First-principles data

Within r2SCAN, an O vacancy near the interface of SiO2 on Si(111) (1.0 Å into the amorphous SiO2 from interface 2, at a site bonded to 2 Si) (remark: one site in one model; one charge is only metastable; the same calculation in HSE06 missed its lab check) is found to have an E(+1/0) − E<sub>V</sub>, with E<sub>V</sub> of Si of -2.40 eV.
Within r2SCAN, interstitial hydrogen near the interface between Si<sub>4</sub>O<sub>5</sub>N<sub>2</sub> and Si(001) (2.5 Å into the Si from interface 2, bonded to 2 Si at charge +1, bonded to 1 Si at charge -1) (remark: one site in one model; its depth differs with its charge; the same calculation in HSE06 missed its lab check) is found to have an E(+1/-1) − E<sub>V</sub>, with E<sub>V</sub> of Si of 0.44 eV.
Within TASK, interstitial H near the interface of Si3N4 on Si(001) (0.3 Å into the Si from interface 2, bonded to 1 N at charge +1, bonded to 1 N at charge -1) (remark: one site in one model; the H stays a proton, with its electrons on the stack's own atoms; the same calculation in HSE06 missed its lab check) is found to have an E(+1/0) − E<sub>V</sub>, with E<sub>V</sub> of Si of 0.65 eV.
a Si3≡Si• dangling bond near the HfSiO<sub>4</sub>/Si(001) interface (0.7 Å into the Si from interface 1, the upper (001) face of Si against HfSiO4) was studied in TASK (remark: one site in one model; the same calculation in HSE06 failed its lab check), where its E(0/-1) − E<sub>V</sub>, with E<sub>V</sub> of Si equals 0.73 eV.
Within r2SCAN, the oxygen vacancy with added hydrogen near the interface between HfO<sub>2</sub> and (001) silicon (0.3 Å into the amorphous HfO2 from interface 1, the upper (001) face of Si against HfO2) (remark: one site in one model; the passivant doesn't stay bonded at the defect; includes a wider rearrangement of the stack; its depth differs with its charge; the same calculation in HSE06 missed its lab check) is found to have an E(+3/+1) − E<sub>V</sub>, with E<sub>V</sub> of Si of 0.57 eV.
Within TASK, V_N defect in the interface region of Si<sub>2</sub>N<sub>2</sub>O on Si(001) (0.7 Å into the amorphous Si2N2O from interface 2, at a site bonded to 3 Si) (remark: one site in one model; the defect moves or rebonds away from this site; the same calculation in HSE06 missed its lab check) is found to have an E(+1/-1) − E<sub>V</sub>, with E<sub>V</sub> of Si of 0.97 eV.
near-interface trivalent silicon (two Si back bonds, one O back bond), Hf<sub>0.5</sub>Zr<sub>0.5</sub>O<sub>2</sub>/SiO<sub>2</sub> bilayer on Si(001) (0.6 Å into the Si from interface 1, the upper (001) face of Si against SiO2) was studied in r2SCAN (remark: one site in one model; one charge is only metastable; the same calculation in HSE06 failed its lab check), where its E(0/-1) − E<sub>V</sub>, with E<sub>V</sub> of Si equals 1.07 eV.
Within HISS, interstitial H near the interface of Al2O3 on Si(001) (0.2 Å into the Si from interface 2, the lower (001) face of Si against Al2O3, bonded to 1 O at charge +1, bonded to 1 Si at charge -1) (remark: one site in one model; a metastable level in HSE06; the same calculation in HSE06 missed its lab check) is found to have an E(+1/0) − E<sub>V</sub>, with E<sub>V</sub> of Si of 1.05 eV and an E(0/-1) − E<sub>V</sub>, with E<sub>V</sub> of Si of 0.64 eV.